Simulation summary

At the harmonic transition-state theory on rev-vdW-DF2 level, the reaction CH3CO* → CH3C* + O* on Ru(10-11) (remark: this method missed its lab check on barriers) shows a log10 k_fwd (s⁻¹) at 200 °C of 7.7, a log10 k_fwd (s⁻¹) at 300 °C of 8.6, a log10 k_fwd (s⁻¹) at 400 °C of 9.3 and a common logarithm of the rate constant of the back reaction in s⁻¹ per site, at 300 °C and unit coverages of -2.5.
According to DFT-HSE06, a Ge dangling bond (backed by two Ge and one O) with added OH near the interface of HfO2 on Ge(001) (0.3 Å deep in Ge, interface 2, bottom Ge(001)/HfO2 interface) (remark: one site in one model; shallow levels aren't counted; a lower structure may be missing; the passivant also bonds to other atoms; includes a wider rearrangement of the stack) has a defect charge stable across the Ge bandgap of 0.00 e.
According to PBE0-D3(BJ)/SMD//B3LYP-D4, the bond-breaking attack of water aided by F⁻ on the Si–Si bond of the Si model cluster Si(SiH3)F2-SiH3 in aqueous solution (3 additional explicit water molecules, 1 M etchant, associative mechanism) (remark: this method missed its lab check) has a maximum Gibbs energy rise from the reactants or any on- or off-path minimum to a later transition state at 25 °C of 62.6 kJ/mol and a log10(k_Eyring/s⁻¹) per bond at 25 °C with 1 mol/L etchant of 1.8.
At the harmonic transition-state theory on RPBE//rev-vdW-DF2 level, the surface reaction CH3CH(CH)OH_ads → CH3CH(C)OH_ads + H_ads on single-crystal Co(0001) shows a log10 k_fwd (s⁻¹) at 200 °C of 12.4, a log10 k_fwd (s⁻¹) at 300 °C of 12.6, a log10 k_fwd (s⁻¹) at 400 °C of 12.8 and a common logarithm of the rate constant of the back reaction in s⁻¹ per site, at 300 °C and unit coverages of 7.4.